Simulation summary

Cd2Mg2Ca in P4/mbm, wavelength: 633, thickness: 10
functional: PBE, from the optical spectrum
intraband plasma energy ħω_p: 5.32 eV

SrAu in Pm-3m, wavelength: 633, thickness: 10
functional: PBEsol, from the optical spectrum
intraband plasma energy ħω_p: 6.19 eV